At the PBE level, C at the N position (next to 2 Nb and 3 Ta) in hexagonal ordered Ta0.5Nb0.5N (P-6, #174) (1 in 18) shows a density of states within about 0.4 eV of the Fermi level of 0.102 states/eV per atom. According to r²SCAN, Si substituting for Ge in SnGe (C2/m) (under +4.5% of biaxial strain in the (010) plane, 16.7% Si) has a density of states within about 0.4 eV of the Fermi level of 0.399 states/eV per atom. At the optB88-vdW level, Re at the W position in cubic Laves phase HfW2 (1 in 16) shows a density of states within about 0.4 eV of the Fermi level of 0.450 states/eV per atom. According to r²SCAN, Ta2Nb3C5 (R-3m) has a density of states within about 0.4 eV of the Fermi level of 0.332 states/eV per atom. At the LDA level, trigonal AlCo2 (P-3m1, #164) shows a density of states within about 0.4 eV of the Fermi level of 1.105 states/eV per atom, a spin polarisation near the Fermi level of -50.67 % and a largest spin moment on one atom of 1.492 μB. At the PBEsol level, F at the H position in tetragonal HMo (P4_2/mmc, #131) (25% F) shows a density of states within about 0.4 eV of the Fermi level of 0.514 states/eV per atom. At the PBEsol level, vanadium at the Zr position in B1 NZr (1 in 16) shows a density of states within about 0.4 eV of the Fermi level of 0.338 states/eV per atom, a spin polarisation near the Fermi level of 4.24 %, a net spin moment of the cell of 1.114 μB and a largest spin moment on one atom of 1.186 μB. At the PBE level, a neutral missing Ga atom (site 4 of 4) in monoclinic Ga4In2PSb5 (Pm, #6) (24-atom cell) shows a density of states within about 0.4 eV of the Fermi level of 0.334 states/eV per atom. At the rev-vdW-DF2 level, Sb substituting for S (next to 3 Ta) in TaMoS4 (P-6m2) (1 in 16) shows a density of states within about 0.4 eV of the Fermi level of 0.315 states/eV per atom. At the GFN1-xTB (tight binding) level, Cl at the S position (next to 3 Zr) in trigonal S2Se2WZr (P3m1, #156) (25% Cl) (remark: doubtful: it relaxed to a cell whose proportions differ from the given one's by over 8%) shows a density of states within about 0.4 eV of the Fermi level of 0.416 states/eV per atom. According to SCAN, a neutral N interstitial in Pd6GeSi2 (P3) (27-atom cell) has a density of states within about 0.4 eV of the Fermi level of 0.256 states/eV per atom. At the optB86b-vdW level, a neutral Ga vacancy (site 1 of 2) in Ag3Li3Ga2 (P-6m2) (24-atom cell) shows a density of states within about 0.4 eV of the Fermi level of 0.330 states/eV per atom.